First-principles data

HSE run on Ag2SnSTe2 (Cmc21), (100) surface, 13.2 Å film finished: ⟨d_NN⟩ = 2.598 Å, vertical distance between the film's topmost and bottommost nuclei = 11.42 Å, separation of the closest pair of atoms = 2.504 Å
GGA-PBEsol run on AlIn5P3As3 (No. 1), point defect Sb(P) (site 3 of 3), 1 out of 6 finished: ΔE_sub = 0.71 eV
r2SCAN+rVV10 run on TlCaTeI (No. 160), isolated sheet, 2-layer stack (remark: doubtful) finished: E_vac − E_VBM = 6.16 eV
SCAN+rVV10 run on Pd20Te7 (No. 148), point defect Se(Te) (12-fold site), 1 out of 14 (remark: doubtful: it includes the strain energy of another functional's geometry) finished: ΔE_sub = 0.93 eV